GGA-PBEsol gives AlCoRhRu (space group P3m1) a unit-cell parameter a of 2.719 angstrom and a lattice parameter c of 8.073 angstrom.

r²SCAN gives Zn_Pt (next to 4 Co and 8 Pt) in CoPt3 (space group Pmmm) (dopant: Zn, 16.7%) a unit-cell parameter a of 2.712 angstrom, a mean dopant-site bond length (CN = 12) of 2.709 angstrom and a per-atom volume change ΔV/V0 of -1.692 %.

r²SCAN gives Mg_Co in delafossite CoO2Pt (1 of 7 replaced) a unit-cell parameter a of 2.825 angstrom, a lattice parameter c of 17.90 angstrom, a mean dopant-site bond length (CN = 6) of 1.976 angstrom and a per-atom volume change ΔV/V0 of 0.816 %.

HSE gives Sc_Sr in strontium selenate (SrSeO4) (space group P2_1/c) (1 of 4 replaced) a unit-cell parameter a of 6.734 angstrom, a cell parameter along the b axis of 7.529 angstrom, a lattice parameter c of 8.246 angstrom, a mean dopant-site bond length (CN = 9) of 2.523 angstrom and a per-atom volume change ΔV/V0 of -3.101 %.